At the r2SCAN meta-GGA level, the (100) facet of NiAg2Cu3 intermetallic (space group C2/m) (film 15.9 angstroms in thickness) (remark: doubtful: it includes the strain energy of another functional's geometry) shows a surface energy of 1.33 J/m2.